{"compound": "HfPtS2", "space_group": "R-3m, #166", "method": "SOGGA", "atomic volume [Å^3/atom]": 18.6}
{"compound": "AgCuHgPbTe4", "space_group": "I-4, #82", "method": "r2SCAN meta-GGA", "lowest zone-centre optic mode frequency (negative when imaginary) [cm^-1]": 28.44}